First-principles data

We ran PBEsol+DMFT on Al1 Co1 Ir1 Ti1 (space group Pmmm, no. 47) and found that its calculated band gap is 0.00 eV.